| Formula | Space group | Functional | Volume [Å³/atom] |
|---|---|---|---|
| Ga2RuOS2 | Pc, No. 7 | r²SCAN+rVV10 | 16.8 |